First-principles data

Ti5MoCuGe (Pmm2) by r²SCAN -> formation energy -0.24 eV per atom
GaGeSiAs (R3m) by r²SCAN -> density 4.62 g/cm³, energy above competing phases 28 meV/atom, cohesive energy 3.76 eV/atom
MnSc3C4 (Immm) by r²SCAN -> magnetic moment 0.00 μB per atom
TlC2O2 (C2/m) by r²SCAN -> electronic permittivity by r2SCAN 3.94
Mo4S8I (P2/m) by r2SCAN+rVV10 -> formation energy -0.89 eV per atom
In2GeP2 (R3m) by r²SCAN -> formation energy -0.28 eV per atom
InAl3As4 (I-42m) by r2SCAN+rVV10 -> formation energy -0.54 eV per atom
NbS2F2 (P-1) by r²SCAN -> barrier to sliding 0.91 meV/Å², barrier to sliding, at the harder gap if there are two 0.91 meV/Å²
filled skutterudite Ru4LaAs12 by PBEsol, Reuss's bound at 300 K -> Reuss bulk modulus at 300 K by PBEsol 134.4 GPa
RuLu (Pm-3m) by r²SCAN -> magnetic moment 0.00 μB per atom
GeSbTe (P-3m1) by r2SCAN+rVV10 -> magnetic moment 0.00 μB per atom
CrB-type SrGe by GGA-PBEsol -> phonon-limited resistivity at 300 K along the best direction 21.63 μΩ cm, ratio of the highest to the lowest resistivity by direction 3.93, phonon-limited resistivity at 77 K by Ziman's formula 6.51 μΩ cm, rise of the phonon-limited resistivity with temperature at 300 K 0.35 % per K, Drude lifetime of the electrons at 300 K 17.4 fs, plasma energy in PBEsol 2.80 eV